DFT results

Compound  Space group  Case  Theory  Remark  Magnetization M [Bohr magnetons per atom]
manganese phosphorus trisulfide (MnPS₃)  C2/m, #12  nanosheet, 2-layer  rev-vdW-DF2  not the ground state  1.0